1. RuPt (space group R3̄m), ε_biax = -0.5% in the (0001) plane: PET-MAD-S 1.6 (machine-learned potential) lowest optical phonon frequency at Γ (imaginary shown as negative) 122.6 1/cm
2. HfO2 (space group P42/nmc), +4.5% shear strain between [001] and [100]: PBEsol (remark: doubtful) lowest optical phonon frequency at Γ (imaginary shown as negative) 101.3 1/cm